DFT results

compound  case  method  remark  result
amorphous Ga-Zn oxide (Ga:Zn = 5:1)  O atom (bonded to 3 Ga; 3.59 Å from the defect) at interstitial H (charge -1; as a hydroxyl; nearest metals Ga at 2.4 Å, Ga at 2.5 Å, Zn at 2.8 Å, Ga at 2.9 Å and Ga at 3.0 Å)  DFT-r2SCAN  such values missed their lab check; a learned potential made the glass; metals trap two of the electrons; includes a lasting rearrangement of the glass  NQCC C_Q for ¹⁷O 5.66 MHz; electric field gradient asymmetry parameter 0.64
non-crystalline In-Ga oxide of metal composition In:Ga = 1:2  O atom (bonded to 1 In and 2 Ga; 3.71 Å from the defect) at an O vacancy holding one H (charge -1; as H on metal; the missing O was bonded to 1 In and 3 Ga; nearest metals Ga at 1.7 Å, Ga at 1.9 Å, Ga at 2.2 Å, In at 2.5 Å and Ga at 3.4 Å)  LAK on r2SCAN geometries  such values missed their lab check; a learned potential made the glass; it may ionize in a larger cell; metals trap two of the electrons, and in HSE06 such forms are almost never as stable as charge +1  NQCC C_Q for ¹⁷O 5.02 MHz
non-crystalline Ga-Zn oxide of metal composition Ga:Zn = 2:1  O atom (bonded to 2 Ga and 1 Zn; 3.07 Å from the defect) at an O vacancy holding one H (charge -1; as H on metal; the missing O was bonded to 3 Ga; nearest metals Ga at 1.6 Å, Ga at 1.7 Å, Ga at 2.2 Å, Zn at 3.3 Å and Ga at 3.5 Å)  LAK on r2SCAN geometries  such values missed their lab check; a learned potential made the glass; metals trap two of the electrons  NQCC C_Q for ¹⁷O 4.27 MHz
amorphous In-Ga-Zn oxide (In:Ga:Zn = 1:4:1)  O atom (bonded to 2 In, 1 Ga and 1 Zn at 1.87 to 2.34 Å), defect-free, quenched sample 6  r2SCAN with semicore states  such values missed their lab check; a learned potential made the glass; the sign means little, as η is near 1  NQCC C_Q for ¹⁷O 2.63 MHz
non-crystalline In-Ga oxide of metal composition In:Ga = 1:1  O atom (bonded to 3 Ga; 2.65 Å from the defect) at interstitial H (charge -1; as a hydroxyl; nearest metals Ga at 2.4 Å, In at 2.7 Å, In at 2.8 Å, Ga at 3.0 Å and Ga at 3.1 Å)  DFT-r2SCAN  such values missed their lab check; a learned potential made the glass; it may ionize in a larger cell; metals trap two of the electrons, and in HSE06 such forms are almost never as stable as charge +1  NQCC C_Q for ¹⁷O 4.83 MHz; electric field gradient asymmetry parameter 0.48
non-crystalline In-Zn oxide of metal composition In:Zn = 1:3  O atom (bonded to 4 Zn; 3.38 Å from the defect) at an O vacancy with one H 3.4 Å away (charge -1; as H on metal; the missing O was bonded to 4 Zn; the metals nearest to the vacant site are In at 1.8 Å, Zn at 1.9 Å, Zn at 1.9 Å, Zn at 2.7 Å and Zn at 3.1 Å)  HSE06 on r2SCAN geometries  such values missed their lab check; a learned potential made the glass; it may ionize in a larger cell; metals trap two of the electrons, and in HSE06 such forms are almost never as stable as charge +1  NQCC C_Q for ¹⁷O 2.69 MHz
a-InGaZnO (In:Ga:Zn = 1:2:1)  O atom (bonded to 1 In, 1 Ga and 1 Zn at 1.84 to 2.13 Å), no defects, quench #5  LAK on r2SCAN geometries  such values missed their lab check; a learned potential made the glass  NQCC C_Q for ¹⁷O 4.37 MHz
a-InGaZnO (In:Ga:Zn = 1:1:4)  O atom (bonded to 1 In, 1 Ga and 1 Zn; 2.69 Å from the defect) at an O vacancy holding two H (charge +2; as one H on metal and a hydroxyl; the missing O was bonded to 2 In and 2 Zn; nearest metals In at 1.9 Å, Zn at 2.1 Å, Zn at 2.2 Å, Ga at 3.1 Å and In at 3.2 Å)  DFT-r2SCAN  such values missed their lab check; a learned potential made the glass  NQCC C_Q for ¹⁷O -2.98 MHz; electric field gradient asymmetry parameter 0.74
non-crystalline In-Zn oxide of metal composition In:Zn = 5:1  O atom (bonded to 4 In; 3.56 Å from the defect) at interstitial H (charge -1; as a hydroxyl; nearest metals Zn at 2.4 Å, In at 2.6 Å, In at 2.6 Å, In at 2.7 Å and In at 2.9 Å)  DFT-r2SCAN  such values missed their lab check; a learned potential made the glass; metals trap two of the electrons, and in HSE06 such forms are almost never as stable as charge +1; includes a lasting rearrangement of the glass  NQCC C_Q for ¹⁷O -2.46 MHz; electric field gradient asymmetry parameter 0.52
a-InGaZnO (In:Ga:Zn = 3:2:1)  O atom (bonded to 2 In and 1 Zn at 1.97 to 2.11 Å), no defects, quench #4  r2SCAN with semicore states  such values missed their lab check; a learned potential made the glass  NQCC C_Q for ¹⁷O 4.48 MHz
non-crystalline In-Zn oxide of metal composition In:Zn = 1:1  O atom (bonded to 3 In; to 3 In and 1 Zn without the defect; 2.60 Å from the defect) at an O vacancy (charge 0; the missing O was bonded to 1 In and 2 Zn; nearest metals In at 1.2 Å, Zn at 1.8 Å, Zn at 1.8 Å, In at 3.4 Å and Zn at 3.5 Å)  HSE06 on r2SCAN geometries  such values missed their lab check; a learned potential made the glass  NQCC C_Q for ¹⁷O 4.77 MHz
amorphous In-Ga oxide (In:Ga = 2:1)  O atom (bonded to 3 In and 1 Ga; 3.21 Å from the defect) at interstitial H (charge -1; as H on metal; nearest metals In at 1.8 Å, In at 1.8 Å, Ga at 3.0 Å, Ga at 3.1 Å and In at 3.3 Å)  LAK on r2SCAN geometries  such values missed their lab check; a learned potential made the glass; usually not the lowest form at this charge; the sign means little, as η is near 1  NQCC C_Q for ¹⁷O 2.49 MHz
InGaZnO4 quenched into the amorphous state at 3 K ps⁻¹  O atom (bonded to 1 In, 1 Ga and 1 Zn at 1.85 to 2.10 Å), no defects, quench #6  r2SCAN with semicore states  such values missed their lab check; a learned potential made the glass  NQCC C_Q for ¹⁷O 5.11 MHz
a-InGaZnO (In:Ga:Zn = 5:1:3)  O atom (bonded to 2 In and 2 Zn at 1.92 to 2.18 Å), no defects, quench #5  r2SCAN with semicore states  such values missed their lab check; a learned potential made the glass  NQCC C_Q for ¹⁷O -1.05 MHz
non-crystalline In-Zn oxide of metal composition In:Zn = 1:5  O atom (bonded to 2 In and 2 Zn; 2.91 Å from the defect) at interstitial H (charge +1; as a hydroxyl; nearest metals Zn at 2.2 Å, Zn at 2.4 Å, Zn at 2.6 Å, Zn at 2.7 Å and In at 2.8 Å)  DFT-r2SCAN  such values missed their lab check; a learned potential made the glass; the sign means little, as η is near 1  NQCC C_Q for ¹⁷O -1.63 MHz; electric field gradient asymmetry parameter 0.90
a-In2O3  O atom (bonded to 4 In; 2.81 Å from the defect) at interstitial H (charge -1; as a hydroxyl; nearest metals In at 2.5 Å, In at 2.6 Å, In at 2.8 Å, In at 2.8 Å and In at 3.0 Å)  LAK on r2SCAN geometries  such values missed their lab check; a learned potential made the glass; it may ionize in a larger cell; metals trap two of the electrons, and in HSE06 such forms are almost never as stable as charge +1; includes a lasting rearrangement of the glass  NQCC C_Q for ¹⁷O 1.47 MHz
amorphous In-Zn oxide (In:Zn = 2:1)  O atom (bonded to 3 In and 1 Zn at 1.91 to 2.37 Å), defect-free, quenched sample 8  LAK on r2SCAN geometries  such values missed their lab check; a learned potential made the glass  NQCC C_Q for ¹⁷O 2.67 MHz
non-crystalline In-Ga oxide of metal composition In:Ga = 1:5  O atom (bonded to 3 Ga; 2.68 Å from the defect) at an O vacancy (charge +2; the missing O was bonded to 3 Ga; nearest metals Ga at 2.0 Å, Ga at 2.0 Å, Ga at 2.3 Å, Ga at 2.8 Å and Ga at 3.0 Å)  HSE06 on r2SCAN geometries  such values missed their lab check; a learned potential made the glass  NQCC C_Q for ¹⁷O 6.40 MHz
non-crystalline In-Ga oxide of metal composition In:Ga = 3:1  O atom (bonded to 4 In at 2.08 to 2.25 Å), no defects, quench #5  LAK on r2SCAN geometries  such values missed their lab check; a learned potential made the glass; the sign means little, as η is near 1  NQCC C_Q for ¹⁷O 2.15 MHz
non-crystalline Ga-Zn oxide of metal composition Ga:Zn = 1:2  O atom (bonded to 3 Ga; 2.05 Å from the defect) at an O vacancy with one H 2.8 Å away (charge -1; as H on metal; the missing O was bonded to 3 Ga; the metals nearest to the vacant site are Ga at 1.5 Å, Ga at 1.6 Å, Ga at 2.5 Å, Zn at 3.3 Å and Zn at 3.7 Å)  DFT-r2SCAN  such values missed their lab check; a learned potential made the glass; metals trap two of the electrons, and in HSE06 such forms are almost never as stable as charge +1  NQCC C_Q for ¹⁷O 5.66 MHz; electric field gradient asymmetry parameter 0.31
amorphous In-Ga-Zn oxide (In:Ga:Zn = 2:1:2)  O atom (bonded to 1 In, 1 Ga and 2 Zn; 3.32 Å from the defect) at an O vacancy holding one H (charge -1; as H on metal; the missing O was bonded to 2 In and 2 Zn; nearest metals In at 2.0 Å, Zn at 2.0 Å, In at 2.1 Å, Zn at 2.3 Å and Ga at 3.4 Å)  DFT-r2SCAN  such values missed their lab check; a learned potential made the glass; it may ionize in a larger cell; metals trap two of the electrons, and in HSE06 such forms are almost never as stable as charge +1  NQCC C_Q for ¹⁷O 2.41 MHz; electric field gradient asymmetry parameter 0.21
a-InGaZnO (In:Ga:Zn = 1:1:2)  O atom (bonded to 2 In, 1 Ga and 1 Zn; 2.99 Å from the defect) at an O vacancy holding one H (charge -1; as H on metal; the missing O was bonded to 1 In, 1 Ga and 2 Zn; nearest metals In at 2.0 Å, Zn at 2.0 Å, Zn at 2.1 Å, Ga at 2.2 Å and Zn at 3.4 Å)  DFT-r2SCAN  such values missed their lab check; a learned potential made the glass; metals trap two of the electrons, and in HSE06 such forms are almost never as stable as charge +1  NQCC C_Q for ¹⁷O -1.90 MHz; electric field gradient asymmetry parameter 0.29
a-InGaZnO (In:Ga:Zn = 4:1:1)  O atom (bonded to 3 In at 2.08 to 2.33 Å), no defects, quench #7  r2SCAN with semicore states  such values missed their lab check; a learned potential made the glass  NQCC C_Q for ¹⁷O -2.47 MHz
a-InGaZnO (In:Ga:Zn = 10:1:1)  O atom (bonded to 3 In and 1 Zn; 3.31 Å from the defect) at an O vacancy (charge 0; the missing O was bonded to 4 In; nearest metals In at 1.7 Å, In at 2.0 Å, In at 2.5 Å, In at 2.9 Å and Zn at 3.7 Å)  LAK on r2SCAN geometries  such values missed their lab check; a learned potential made the glass  NQCC C_Q for ¹⁷O -1.46 MHz
a-InGaZnO (In:Ga:Zn = 2:3:1)  O atom (bonded to 1 In and 2 Ga; to 1 In and 3 Ga without the defect; 2.36 Å from the defect) at an O vacancy (charge +2; the missing O was bonded to 1 In, 1 Ga and 1 Zn; nearest metals Zn at 2.3 Å, In at 2.4 Å, Ga at 2.6 Å, In at 3.0 Å and In at 3.2 Å)  LAK on r2SCAN geometries  such values missed their lab check; a learned potential made the glass; includes a lasting rearrangement of the glass  NQCC C_Q for ¹⁷O 5.49 MHz
amorphous Ga-Zn oxide (Ga:Zn = 1:5)  O atom (bonded to 4 Zn; 3.48 Å from the defect) at an O vacancy holding one H (charge +1; as H on metal; the missing O was bonded to 2 Ga and 1 Zn; nearest metals Ga at 1.9 Å, Ga at 2.0 Å, Zn at 2.6 Å, Zn at 3.0 Å and Zn at 3.4 Å)  DFT-r2SCAN  such values missed their lab check; a learned potential made the glass  NQCC C_Q for ¹⁷O -1.65 MHz; electric field gradient asymmetry parameter 0.87
amorphous Ga-Zn oxide (Ga:Zn = 1:1)  O atom (bonded to 1 Ga and 3 Zn; 3.86 Å from the defect) at an O vacancy holding two H (charge +2; as one H on metal and a hydroxyl; the missing O was bonded to 2 Ga and 1 Zn; nearest metals Ga at 1.8 Å, Zn at 2.2 Å, Ga at 2.9 Å, Zn at 3.1 Å and Ga at 3.2 Å)  LAK on r2SCAN geometries  such values missed their lab check; a learned potential made the glass  NQCC C_Q for ¹⁷O -2.51 MHz
a-InGaZnO (In:Ga:Zn = 2:1:3)  O atom (bonded to 2 In and 1 Ga; to 2 In, 1 Ga and 1 Zn without the defect; 1.62 Å from the defect) at interstitial H (charge -1; as a hydroxyl; nearest metals Zn at 2.1 Å, Zn at 2.3 Å, Zn at 2.4 Å, In at 2.5 Å and In at 2.7 Å)  HSE06 on r2SCAN geometries  such values missed their lab check; a learned potential made the glass; the structure isn't a minimum in HSE06; metals trap two of the electrons, and in HSE06 such forms are almost never as stable as charge +1; includes a lasting rearrangement of the glass  NQCC C_Q for ¹⁷O -3.97 MHz
a-InGaZnO (In:Ga:Zn = 3:1:1)  O atom (bonded to 2 In, 1 Ga and 2 Zn at 2.08 to 2.33 Å), no defects, quench #8  r2SCAN with semicore states  such values missed their lab check; a learned potential made the glass  NQCC C_Q for ¹⁷O 2.15 MHz
non-crystalline In-Zn oxide of metal composition In:Zn = 1:2  O atom (bonded to 1 In and 3 Zn; 3.00 Å from the defect) at an O vacancy holding one H (charge +1; as H on metal; the missing O was bonded to 4 Zn; nearest metals Zn at 1.9 Å, Zn at 1.9 Å, Zn at 2.0 Å, Zn at 2.5 Å and Zn at 3.5 Å)  DFT-r2SCAN  such values missed their lab check; a learned potential made the glass; the sign means little, as η is near 1  NQCC C_Q for ¹⁷O -1.21 MHz; electric field gradient asymmetry parameter 0.97
a-InGaZnO (In:Ga:Zn = 1:3:2)  O atom (bonded to 1 In, 1 Ga and 2 Zn at 1.86 to 2.24 Å), no defects, quench #6  LAK on r2SCAN geometries  such values missed their lab check; a learned potential made the glass  NQCC C_Q for ¹⁷O 2.19 MHz
a-InGaZnO (In:Ga:Zn = 1:3:6)  O atom (neighbours Zn at 1.91 Å (which has 4 O), Zn at 1.94 Å (4 O), In at 2.14 Å (5 O), In at 2.37 Å (4 O); 3.3 Å from the defect) at an O vacancy holding one H (charge -1; as H on metal; the missing O was bonded to 3 In and 1 Zn; nearest metals In at 2.1 Å, Zn at 2.3 Å, In at 2.4 Å, In at 2.4 Å and In at 3.1 Å)  DFT-r2SCAN  such values missed their lab check; a learned potential made the glass; it may ionize in a larger cell; metals trap two of the electrons, and in HSE06 such forms are almost never as stable as charge +1  NQCC C_Q for ¹⁷O 1.60 MHz; electric field gradient asymmetry parameter 0.77